Pb2SeTe (110) (#129), 9.4 Å film by LDA => ionization potential 4.64 eV
lanthanum cobalt nickel arsenide (LaCoNiAs2), (100)-oriented film, about 8 Å thick by GGA-PBEsol => E_vac − EF 3.98 eV
potassium hexafluoroarsenate (010) (#12), 11.5 Å film by HISS => electron affinity (EA) 2.63 eV
WMoCuAl9 intermetallic (#149), neutral V_Al (site 1 of 4), 36-atom cell, from the pure elements by r²SCAN => formation energy 2.01 eV
NbW3S3Se5 (P3m1), Cl substituting for S (site 1 of 3), 1 in 9 by HSE12 => D(E) averaged from about 0.4 eV below to about 0.4 eV above EF 0.217 states/eV per atom
Sc2SbS (11-20) (#160), 9.3 Å film by GGA-PBEsol => E_surf 1.08 J/m²
Mg6InBi5 intermetallic (#2), (010) facet, 6.5 Å film by BEEF-vdW => E_vac − EF 4.17 eV
BaPdCuSi (R3m), (11-20) surface, 6.3 Å film by r²SCAN => E_surf 0.90 J/m²
strontium nickel silicide (SrNi3Si2) (#194), neutral B_i, 36-atom cell, from the pure elements by PET-OMat-S (machine-learned potential) => formation energy 1.34 eV
BaMg9Al3 (C2/m), Cu substituting for Mg (10-fold site), 1 in 36 by r²SCAN => a 5.704 Å, lattice parameter b 14.40 Å, unit cell dimension c 7.740 Å, average distance from the dopant site to its 10 nearest neighbors 2.897 Å, volume change per atom -1.694 %
Pd5Au2Ag intermetallic (#55), Cu_Ag, 1 in 4 by HSE => ΔE_sub -0.12 eV
strontium lanthanum aluminum oxide (SrLa2AlO) (#123), neutral V_La, 30-atom cell, from the pure elements by r²SCAN+D3(BJ)-ATM => formation energy 1.15 eV
Li4OBr2 (100) (#139), 7.8 Å film by r²SCAN => ionization potential 5.98 eV
MoCo8 intermetallic (#139) by BEEF-vdW (remark: doubtful: it includes the strain energy of another functional's geometry) => ΔHf 0.10 eV/atom
W3Ag2 intermetallic (#12), (110) facet, 8.4 Å film by GGA-PBEsol => average nearest-neighbor distance ⟨dNN⟩ 2.646 Å, distance between the top and bottom atomic planes of the slab 7.493 Å, shortest interatomic distance 2.646 Å
scandium tin fluoride (ScSnF5) (#15), neutral V_F (next to 1 Sc and 1 Sn), 28-atom cell by MS1 => net magnetic moment of the simulation cell (spin only) 1 Bohr magnetons, largest single-site spin moment (m_max) 0.345 Bohr magnetons
MoNi2 intermetallic (#191) by r²SCAN => V/N 12.0 Å³/atom
sodium strontium oxide (Na2SrO2) (#164), (11-20) facet, 9.4 Å film by TM => theoretical Eg^dir 1.741 eV
rhodium bismuth sulfide (RhBiS) (#198) by HSE => V/N 19.2 Å³/atom
Co2PtNiCu4 intermetallic (#156), (11-20) facet, 5.1 Å film by GGA-PBEsol => D(E) averaged from about 0.2 eV below to about 0.2 eV above EF 1.003 states/eV per atom, spin polarization around the Fermi energy -61.28 %, largest single-site spin moment (m_max) 1.836 Bohr magnetons
Ti4Si2CdSb5 (C2), close pair by r²SCAN => closest separation of the Cd atom pair 3.238 Å
Pd2AuAg2In2 (C2/m), (100) surface, 9.1 Å film by HSE => E_vac − EF 4.02 eV
MnPdGa2 intermetallic (#123) by GGA-PBEsol => min. optical phonon freq. at Γ (imag. as negative) 88.93 cm⁻¹
tantalum tungsten molybdenum selenide (TaW2MoSe8) (#187), neutral V_Se (site 1 of 4), 36-atom cell by r²SCAN+rVV10 => avg. 1NN radial relaxation around the defect (+ outward, − inward) 0.009 Å, largest atomic shift in the host crystal 0.099 Å